DFT results

Cs2CaPuI6 [Fm-3m]
functional: r²SCAN+rVV10 shifted to the HSE06 gap
static index of refraction (electronic only): 1.93
ion-clamped dielectric constant: 3.73
index of refraction at 589 nm: 1.91
direct absorption onset at α = 1 μm⁻¹: 1.67 eV
calculated absorption threshold measured from the band-gap energy: 0.05 eV
direct absorption onset at α = 10 μm⁻¹: 5.77 eV

SrY₂Te₄ [Pnma, orthorhombic]
functional: r²SCAN+rVV10 shifted to the HSE06 gap
static index of refraction (electronic only): 2.76
ion-clamped dielectric constant: 7.60
index of refraction at 589 nm: 3.20
Δn(λ → ∞): 0.049
birefringence (λ = 589 nm): 0.152
direct absorption onset at α = 1 μm⁻¹: 2.14 eV

Rb2KCaCl5 [Immm]
functional: r²SCAN+rVV10 shifted to the HSE06 gap
static index of refraction (electronic only): 1.56
ion-clamped dielectric constant: 2.44
index of refraction at 589 nm: 1.58
Δn(λ → ∞): 0.014
birefringence (λ = 589 nm): 0.015
Vd: 47

BaLaGaO₄ [P2₁2₁2₁, orthorhombic]
functional: r²SCAN shifted to the HSE06 gap
static index of refraction (electronic only): 1.95
ion-clamped dielectric constant: 3.81
index of refraction at 589 nm: 1.99
Δn(λ → ∞): 0.026
birefringence (λ = 589 nm): 0.029
Vd: 41

Ba₂BiAlS₅ [Pnma, orthorhombic]
functional: r²SCAN shifted to the HSE06 gap with spin–orbit coupling
static index of refraction (electronic only): 2.39
ion-clamped dielectric constant: 5.72
index of refraction at 589 nm: 2.55
Δn(λ → ∞): 0.071
birefringence (λ = 589 nm): 0.102
Vd: 9.9

Li₂P₂S₆ [C2/m, monoclinic]
functional: r²SCAN shifted to the HSE06 gap
static index of refraction (electronic only): 2.22
ion-clamped dielectric constant: 4.94
index of refraction at 589 nm: 2.33
Δn(λ → ∞): 0.234
birefringence (λ = 589 nm): 0.279
Vd: 14

AgZnPO₄ (silver zinc phosphate) [I4̄, tetragonal]
functional: r²SCAN shifted to the HSE06 gap
static index of refraction (electronic only): 1.67
ion-clamped dielectric constant: 2.78
index of refraction at 589 nm: 1.68
Δn(λ → ∞): 0.013
birefringence (λ = 589 nm): 0.014
Vd: 53

Ca2MnN3 [Cmce]
functional: r²SCAN shifted to the HSE06 gap
static index of refraction (electronic only): 2.77
ion-clamped dielectric constant: 7.67
index of refraction at 589 nm: 3.50
Δn(λ → ∞): 0.056
birefringence (λ = 589 nm): 0.732
direct absorption onset at α = 1 μm⁻¹: 1.80 eV

RbPbVCl6 [P312]
functional: r²SCAN+U+rVV10 shifted to the HSE06 gap
static index of refraction (electronic only): 1.79
ion-clamped dielectric constant: 3.20
index of refraction at 589 nm: 1.85
Δn(λ → ∞): 0.088
birefringence (λ = 589 nm): 0.130
direct absorption onset at α = 1 μm⁻¹: 2.54 eV

Hf7ZrO16 [P1]
functional: r²SCAN shifted to the HSE06 gap
static index of refraction (electronic only): 2.10
ion-clamped dielectric constant: 4.41
index of refraction at 589 nm: 2.13
Δn(λ → ∞): 0.050
birefringence (λ = 589 nm): 0.054
Vd: 48

BaLaCuTe2S [Cmcm]
functional: r²SCAN+rVV10 shifted to the HSE06 gap
static index of refraction (electronic only): 2.73
ion-clamped dielectric constant: 7.48
index of refraction at 589 nm: 3.12
Δn(λ → ∞): 0.020
birefringence (λ = 589 nm): 0.157
direct absorption onset at α = 1 μm⁻¹: 2.06 eV

Ca₂TiVO₆ [C2/m, monoclinic]
functional: r²SCAN+U shifted to the HSE06 gap
static index of refraction (electronic only): 2.27
ion-clamped dielectric constant: 5.14
index of refraction at 589 nm: 2.39
Δn(λ → ∞): 0.071
birefringence (λ = 589 nm): 0.083
direct absorption onset at α = 1 μm⁻¹: 2.40 eV

CsTl₂SeF [P2₁/m, monoclinic]
functional: r²SCAN+rVV10 shifted to the HSE06 gap
static index of refraction (electronic only): 2.67
ion-clamped dielectric constant: 7.14
index of refraction at 589 nm: 3.17
Δn(λ → ∞): 0.522
birefringence (λ = 589 nm): 1.141
direct absorption onset at α = 1 μm⁻¹: 1.50 eV

Cs₃KSb₂O₅ [Cm, monoclinic]
functional: r²SCAN+rVV10 shifted to the HSE06 gap
static index of refraction (electronic only): 1.83
ion-clamped dielectric constant: 3.34
index of refraction at 589 nm: 1.88
Δn(λ → ∞): 0.059
birefringence (λ = 589 nm): 0.071
Vd: 21

RbTl2CaCl5 [Immm]
functional: r²SCAN shifted to the HSE06 gap with spin–orbit coupling
static index of refraction (electronic only): 1.80
ion-clamped dielectric constant: 3.25
index of refraction at 589 nm: 1.85
Δn(λ → ∞): 0.062
birefringence (λ = 589 nm): 0.069
Vd: 24

CsNdO₂ [P6₃/mmc, hexagonal]
functional: r²SCAN shifted to the HSE06 gap
static index of refraction (electronic only): 1.93
ion-clamped dielectric constant: 3.74
index of refraction at 589 nm: 1.97
Δn(λ → ∞): 0.061
birefringence (λ = 589 nm): 0.063
Vd: 33